Computed values

Calculations on InGa3Al2N6 (space group P-4m2) with DFT (PBE) yield a lowest optical phonon at the zone centre (negative if imaginary) of 91.96 cm⁻¹ and a mean electronic relative permittivity of 6.022. With PET-OMat-S (machine-learned potential), we obtain for tetrataenite (FeNi) (under biaxial strain of +1% in the (001) plane, other dimensions fixed) a lowest optical phonon at the zone centre (negative if imaginary) of 198.0 cm⁻¹. Calculations on a sheet of TaSe2 with PET-MAD-S 1.6 (machine-learned potential) yield a lowest optical phonon at the zone centre (negative if imaginary) of 126.4 cm⁻¹. Calculations on ZnCo4Ge3 (space group R3, no. 146) with MACE-MPA-0 (machine-learned potential) yield a lowest optical phonon at the zone centre (negative if imaginary) of 114.7 cm⁻¹. With DFT (PBEsol), we obtain for SnMgCSe (space group R3m, no. 160) (uniaxially strained by -1.6% along [11-20]) a lowest optical phonon at the zone centre (negative if imaginary) of 91.50 cm⁻¹. With DFT (PBEsol), we obtain for ordered Ga0.5Al0.5P0.5Sb0.5 (space group R3m, no. 160) (+3% biaxial strain parallel to (10-10)) a lowest optical phonon at the zone centre (negative if imaginary) of 70.93 cm⁻¹. With r2SCAN meta-GGA, we obtain for MnAuSi (space group F-43m, no. 216) a lowest optical phonon at the zone centre (negative if imaginary) of 197.5 cm⁻¹. Calculations on TaSi2 (space group I4/mmm, no. 139) with DFT (PBE) yield a lowest optical phonon at the zone centre (negative if imaginary) of 259.9 cm⁻¹. With optB86b-vdW, we obtain for 1T-HfSe2 (space group P-3m1) (-1.5% biaxial strain in the (0001) plane) a lowest optical phonon at the zone centre (negative if imaginary) of 92.42 cm⁻¹. Calculations on ordered In0.5Al0.5O (space group P63/mmc, no. 194) with MACE-MPA-0 (machine-learned potential) yield a lowest optical phonon at the zone centre (negative if imaginary) of 47.68 cm⁻¹. With MACE-MPA-0 (machine-learned potential), we obtain for NbMnSi2 (space group P21, no. 4) a lowest optical phonon at the zone centre (negative if imaginary) of 129.2 cm⁻¹. With DFT-LDA, we obtain for rock-salt TiN (space group Fm-3m, no. 225) (-3% biaxial strain parallel to (001)) a lowest optical phonon at the zone centre (negative if imaginary) of 509.1 cm⁻¹. With PET-OMat-S (machine-learned potential), we obtain for Pd5CoFe2 (space group P4/mmm, no. 123) a lowest optical phonon at the zone centre (negative if imaginary) of 72.73 cm⁻¹. Calculations on SnSi5 (space group I-4m2, no. 119) with GFN1-xTB (tight binding) yield a lowest optical phonon at the zone centre (negative if imaginary) of 67.40 cm⁻¹. Calculations on ordered Al0.5In0.5N (space group R-3m, no. 166) with PET-OMat-S (machine-learned potential) yield a lowest optical phonon at the zone centre (negative if imaginary) of 175.1 cm⁻¹. Calculations on an atomically thin sheet of AsSbSTe2 with DFT (PBE) yield a lowest optical phonon at the zone centre (negative if imaginary) of 41.41 cm⁻¹. With PET-MAD-S 1.6 (machine-learned potential), we obtain for γ-MoC a lowest optical phonon at the zone centre (negative if imaginary) of 506.3 cm⁻¹. Calculations on delafossite AgTaN2 (space group R-3m) with DFT (PBE) yield a lowest optical phonon at the zone centre (negative if imaginary) of 50.38 cm⁻¹. With MACE-MPA-0+D3(BJ) (machine-learned potential), we obtain for MgCdSn2O4 (space group Pm) a lowest optical phonon at the zone centre (negative if imaginary) of 69.03 cm⁻¹. With Stillinger-Weber (force field), we obtain for ordered Hg0.4Zn0.6S0.6Se0.4 (space group R3m, no. 160) a lowest optical phonon at the zone centre (negative if imaginary) of 32.11 cm⁻¹. Calculations on an atomically thin sheet of C (uniaxial ΔL/L_0 = +2% along the in-plane direction orthogonal to a shortest lattice vector) with AIREBO (force field) yield a lowest optical phonon at the zone centre (negative if imaginary) of 522.1 cm⁻¹. Calculations on Cu2AuAl (space group Fm-3m) (at 2.5 GPa) with EAM (force field) yield a lowest optical phonon at the zone centre (negative if imaginary) of 153.4 cm⁻¹. Calculations on Se (space group P3121) (+1.2% shear strain between [0001] and [11-20]) with PBE+D3(BJ) yield a lowest optical phonon at the zone centre (negative if imaginary) of 126.7 cm⁻¹. Calculations on GaSc4YN6 (space group C2, no. 5) with DFT (PBE) yield a lowest optical phonon at the zone centre (negative if imaginary) of 58.51 cm⁻¹.